the thallium molybdenum bromide Tl₂MoBr₆ (space group I4/m) was studied in r²SCAN+U+rVV10, where its G-modulus equals 7.2 GPa, its E equals 19.4 GPa, its Poisson's ratio equals 0.35, its ρ equals 6.00 g/cm^3, its K equals 22.1 GPa and its universal anisotropy index (5G_V/GR + KV/KR − 6) equals 1.8.